Calculated properties

When rutile MnF2 is calculated with the relaxation of a second structure type (r2SCAN), the shift in the uncorrected DFT energy gap on conversion to the CaF₂-type polymorph is 0.46 eV and the volume change on transformation to the fluorite structure is -12.1 %.